Calculations on rhombohedral Mg$_{10}$Al$_3$O$_4$(NH)$_2$(CN$_2$)$_8$F in R3m, #160 with r2SCAN+rVV10 yield a volume of 10.4 Å^3/atom.
With r²SCAN, we obtain for monoclinic Ta$_7$Ni$_{18}$Pd$_3$(001) in P2$_1$/m, #11 (ISPIN = 1) a surface energy of 1.59 J/m^2.
Calculations on triclinic K$_{12}$Mg$_{11}$AlTe$_{12}$SCl$_{11}$ in P1, #1 with r2SCAN+rVV10 yield a ΔH$_f$ of -1.60 eV/atom.
With the study of doping limits (r2SCAN, against HSE06's band edges), we obtain for MgCdS2 in P-4m2 an E$_F$ − E$_V$ at the p-type doping limit of 0.28 eV and an n-type doping limit below the conduction band minimum of -0.44 eV.